{"compound": "fluorite-type strontium chloride", "method": "PBE", "remark": "without LO-TO splitting", "ω_max(Γ) [cm^-1]": 171}
{"compound": "tungsten dioxide", "space_group": "P63/mmc, hexagonal", "method": "rev-vdW-DF2", "remark": "without LO-TO splitting", "ω_max(Γ) [cm^-1]": 709}